Simulation summary

Compound; Symmetry; System; Functional; Remark; Result
PtNaRbH2; No. 160; -; LDA; -; static relative permittivity 8
hexagonal GST147; No. 164; uniaxial strain ε = +0.8% along [1-100]; LDA; -; atomic volume 30 Å^3/atom
PtNiGeO6; No. 8; -; r²SCAN+rVV10; -; atomic volume 11 Å^3/atom
OI2; No. 141; -; rVV10; -; atomic volume 27 Å^3/atom
Ag2TeI6; No. 148; -; optB88-vdW; -; direction-averaged hole mass mh (harmonic mean) 0.974 m_e
Ag2SiSe3; No. 14; uniaxial strain ε = -3.6% along [010]; PET-OMat-S (machine-learned potential); without LO-TO splitting; highest optical phonon frequency at Γ 442 cm-1
Sn3S2Se; No. 71; lattice fixed to that of Pb3S2Se; r²SCAN; without LO-TO splitting; highest optical phonon frequency at Γ 168 cm-1
In3Co2Ti3; No. 189; -; MACE-MPA-0 (machine-learned potential); -; "Voigt–Reuss–Hill shear modulus 52.73 GPa; Young's modulus E in the Hill approximation 138.3 GPa; elastic constant C11 208.1 GPa; elastic constant C12 105.3 GPa; elastic constant C13 78.55 GPa; elastic constant C33 169.2 GPa"
Pt8Co; No. 139; -; PET-OMat-S (machine-learned potential); -; lowest optical phonon frequency at Γ (imaginary shown as negative) 85.82 cm-1
Cu3BiTe4; I4/mmm; -; PBEsol; -; atomic volume 23 Å^3/atom
K2CuIrH6; P-3m1; -0.5% biaxial strain in the (0001) plane; HSE06; -; calculated VBM–CBM gap 3.2 eV
AlLaPAs; No. 8; -; PBEsol; doubtful: the gap is so narrow that the bands may be crossed or inverted; calculated lowest direct bandgap 0.150 eV
LaAgIn5; P4/mmm; -; HSE06; -; atomic volume 26 Å^3/atom
Mo3TaSe7Te; No. 156; at a pressure of 3 GPa; BEEF-vdW; -; near-Fermi-level density of states (DOS, window half-width ≈ 0.4 eV) 0.262 states/eV per atom
MoTaSe4; P-6m2; on the lattice of MoVSe4; LDA; -; calculated VBM–CBM gap 0.0 eV
ordered Cd0.5Hg0.5SbAs; No. 6; -; PBEsol; -; "crystal density 7.922 g/cm3; mean nearest-neighbour distance 2.804 angstrom; avg. distance from Hg to its 6 NNs 3.041 angstrom; avg. distance from Cd to its 6 NNs 3.026 angstrom"
ordered ZrPtGe0.5Sn0.5; No. 160; -; SevenNet-0 (machine-learned potential); -; enthalpy of formation -1.0 eV/atom
barium hexafluoronickelate(IV); No. 166; uniaxial strain ε = +1% along [1-100]; HSE06; -; calculated lowest direct bandgap 3.888 eV
Ba2AgCuTe2F2; P-4m2; -; SevenNet-l3i5 (machine-learned potential); -; enthalpy of formation -2.0 eV/atom
ordered Mg0.25Hg0.375Zn0.375S; No. 156; -; HSE06; -; electron effective mass m* 0.19 m_e
BaSr2ZnSi2O8; P-3m1; -0.75% biaxial strain in the (11-20) plane; r²SCAN; -; strain perpendicular to the (11-20) plane 0.579 %
Au4Ti; No. 87; -; HISS; -; atomic volume 17 Å^3/atom
CaCdSn; P63mc; on the lattice of SrCdSn; HSE06; -; calculated VBM–CBM gap 0.0 eV
Au2Nb3Hf3; No. 155; -; r²SCAN+rVV10; -; enthalpy of formation -0.3 eV/atom
Pb2Fe; No. 140; -; PBEsol; -; "elastic constant C13 45.96 GPa; elastic constant C33 134.4 GPa; elastic constant C44 32.02 GPa; maximum spin magnetic moment on a single atom 2.531 μ_B; Poisson's ratio (Voigt–Reuss–Hill average) 0.270; isotropic aggregate VP 3.108 km s⁻¹"
Au4Pt2Ba; No. 139; -; SCAN; -; enthalpy of formation -0.4 eV/atom
Cd2Cs2SSe2; No. 12; under biaxial strain of +2% in the (100) plane; optB88-vdW; -; calculated VBM–CBM gap 1.2 eV
Ta2RuAl; Immm; -; r²SCAN; -; "crystal density 12.79 g/cm3; mean nearest-neighbour distance 2.685 angstrom; a-axis lattice constant 3.201 angstrom; b 4.383 angstrom; cell length c 9.068 angstrom; mean bond length between the Ta site and its 14 nearest neighbours 2.930 angstrom"
BeLiAs; No. 129; under biaxial strain of +3% in the (100) plane; r²SCAN+D3(BJ); -; "strain energy 11.69 meV per atom; mean in-plane stress σ∥ (positive = tensile) 4.150 GPa"
MgZr2Zn; P4/mmm; -; r²SCAN; -; ρ0λ along c 18.10 10⁻¹⁶ Ω m²
Mg6IrRh2Cu3; C2/m; at 3 GPa; r²SCAN; -; "a-axis lattice constant 8.678 angstrom; b 6.139 angstrom; cell length c 6.782 angstrom; crystal density 7.036 g/cm3; mean nearest-neighbour distance 2.650 angstrom; shortest Mg–X distance (X in the first shell) 2.647 angstrom"
cadmium carbodiimide; No. 122; -; PET-OMat-S (machine-learned potential); -; "Voigt–Reuss–Hill shear modulus 8.36 GPa; Young's modulus E in the Hill approximation 23.69 GPa; elastic constant C11 44.40 GPa; elastic constant C12 37.52 GPa; elastic constant C13 55.62 GPa; elastic constant C33 125.8 GPa"